Calculated properties

MgAl2O4 (space group Fd-3m), cleavage on the (100) plane, spinel structure, cut between atomic planes 0.90 Å apart, with O outermost on one side and Mg on the other / r2SCAN+rVV10 on r2SCAN geometries (remark: not checked against measurements; may depend on the slab's thickness) / rigid work of separation (both faces together, unrelaxed) 6.10 J/m²
BeTe (space group F-43m), cleavage on the (100) plane, cut between atomic planes 1.42 Å apart, with Be outermost on one side and Te on the other / PBEsol on rescaled r2SCAN geometries (remark: not checked against measurements; may depend on the slab's thickness) / rigid work of separation (both faces together, unrelaxed) 3.70 J/m²